Simulation summary

Q: What does rev-vdW-DF2 give for the reaction Ru(C2H5)Cp(CO)2* → Ru(C2H5)(CO)2* + (Cp)* on Ru(0001) precovered with 10.1 H per nm² (cell cross-section 1.59 nm^2) (remark: this method missed its lab check on clean surfaces' barriers; the barrier may be too high, as the path starts above the reactants' lowest state; the search may have missed a lower arrangement of the layer; DFT didn't follow the whole path; the clean surface's value is doubtful)?
A: The change in transition-state energy from the clean surface, with both energies relative to the gas is 1.14 eV.

Q: What does rev-vdW-DF2 give for the dissociation CH3CH2OH* → CH3CHOH* + H* on the Mo(110) surface precovered with 1.1 toluene molecules per nm² (cell cross-section 1.75 nm^2) (remark: this method missed its lab check on clean surfaces' barriers; the clean surface's cell may differ in width)?
A: The change in transition-state energy from the clean surface, with both energies relative to the gas is 0.11 eV.

Q: What does RPBE//rev-vdW-DF2 give for the reaction Ir(hfac)(CO)2* + O* → Ir(CF3C(O)CC(CF3)O)(CO)2* + OH* on Ir(211) precovered with 5.5 O per nm² (1.82 nm² cell, hfac: hexafluoroacetylacetonate) (remark: the layer rearranges into a higher form than its reference, and a lower one may exist; the search may have missed a lower arrangement of the layer; the clean surface's cell may differ in width)?
A: The change in transition-state energy from the clean surface, with both energies relative to the gas is 2.80 eV.

Task: estimate the r²SCAN+rVV10//rev-vdW-DF2 result for the reaction Pt(CH3)2(CO)2* → Pt(CH3)(CO)2* + CH3* on Si-terminated PtSi(011) (axes b < a < c) precovered with 5.7 I per nm² (1.58 nm² cell) (remark: the same calculation in rev-vdW-DF2 missed its lab check on clean surfaces' barriers; the surface itself rearranges; the layer rearranges into a higher form than its reference, and a lower one may exist; it binds differently on the clean surface).
Answer: change in transition-state energy from the clean surface, with both energies relative to the gas 2.66 eV

Q: What does rev-vdW-DF2 give for the surface reaction H2O(ads) → OH(ads) + H(ads) on Rh(211) precovered with 1.7 ethylcyclopentadienyl groups per nm² (cell cross-section 1.78 nm^2) (remark: this method missed its lab check on clean surfaces' barriers; the clean surface's cell may differ in width)?
A: The change in transition-state energy from the clean surface, with both energies relative to the gas is 0.12 eV.

Task: estimate the r²SCAN+rVV10//rev-vdW-DF2 result for Co(CH2CHCH2)(CO)3* dissociation into Co(CH2CHCH)(CO)3* and H* on Si-terminated CoSi2(111) with 6.1 preadsorbed I atoms per nm² (cell cross-section 1.49 nm^2) (remark: the same calculation in rev-vdW-DF2 missed its lab check on clean surfaces' barriers; the barrier may be far too high, as the path may not begin at the reactant's lowest pose; the layer rearranges into a higher form than its reference, and a lower one may exist; the search may have missed a lower arrangement of the layer; it binds differently on the clean surface).
Answer: change in transition-state energy from the clean surface, with both energies relative to the gas 1.60 eV

Task: estimate the optB88-vdW//rev-vdW-DF2 result for the reaction SiH4* → SiH3* + H* on Co/Si-terminated CoSi(100) precovered with 0.6 iPr-dad per nm² (1.56 nm² cell, iPr-dad: 1,4-diisopropyl-1,4-diazabutadiene) (remark: the same calculation in rev-vdW-DF2 missed its lab check on clean surfaces' barriers; the saddle has no imaginary mode on a rigid slab; the saddle is mainly another motion than the bond's breaking; the clean surface's value is doubtful; the clean surface's cell may differ in width).
Answer: change in transition-state energy from the clean surface, with both energies relative to the gas -0.13 eV

Q: What does r²SCAN+rVV10//rev-vdW-DF2 give for the reaction Si3H8* → SiH3SiH2SiH2* + H* on Si-terminated C54-TiSi2(111) precovered with 3.9 (Cp) per nm² (cell cross-section 1.82 nm^2) (remark: the same calculation in rev-vdW-DF2 missed its lab check on clean surfaces' barriers; the layer has a lower arrangement that the search missed; the barrier may be too high, as the path starts above the reactants' lowest state; the barrier may be too low, as DFT didn't follow the whole path; it binds differently on the clean surface; the clean surface's cell may differ in width)?
A: The change in transition-state energy from the clean surface, with both energies relative to the gas is 2.01 eV.

Task: estimate the optB88-vdW//rev-vdW-DF2 result for the reaction Si3H8* → SiH3SiHSiH3* + H* on Ru/Si-terminated CsCl-type RuSi(110) precovered with 12.3 O per nm² (0.97 nm² cell) (remark: the same calculation in rev-vdW-DF2 missed its lab check on clean surfaces' barriers; the layer has a lower arrangement that the search missed; the barrier may be too high, as the path starts above the reactants' lowest state; the surface itself rearranges; counts from the reactant's rearranged layer; the top may be too high, as its layer is in a higher form than the reactant's; the search may have missed a lower arrangement of the layer; may include a further rebuilding of the surface; a lower path, on which other bonds change too, may exist; the clean surface was searched harder than the layer; it binds differently on the clean surface).
Answer: change in transition-state energy from the clean surface, with both energies relative to the gas 2.87 eV

Task: estimate the RPBE//rev-vdW-DF2 result for the reaction AlH3(N(CH3)3)* → AlH3* + N(CH3)3* on Al/Ni-terminated NiAl(110) precovered with 3.0 (EtCp) per nm² (cell cross-section 1.64 nm^2) (remark: the layer rearranges into a higher form than its reference, and a lower one may exist; only an estimate, as no saddle converged; the clean surface's cell may differ in width; the clean surface's value is doubtful).
Answer: change in transition-state energy from the clean surface, with both energies relative to the gas 1.31 eV